With r²SCAN+SOC, we obtain for neutral Pd_Sb in PdPtSb₂ [P3̄m1] (36-site supercell) a density of states within about 0.4 eV of the Fermi level of 0.476 states/eV per atom.

Calculations on neutral Va_Mn in Mn₂FePt₂Ni₇ [Cmmm] (24-site supercell) with GGA-PBEsol yield a density of states within about 0.4 eV of the Fermi level of 1.073 states/eV per atom, a spin polarisation near the Fermi level of -7.63 %, a net spin moment of the cell of 24.85 μB and a largest spin moment on one atom of 3.227 μB.

Calculations on ZrNb2P [Cmcm] with HSE06 hybrid DFT yield a density of states within about 0.4 eV of the Fermi level of 0.352 states/eV per atom.

With vdW-DF3-opt2, we obtain for neutral Nᵢ in Mg₁₄GaSn [P6̄m2] (32-site supercell) a density of states within about 0.4 eV of the Fermi level of 0.407 states/eV per atom.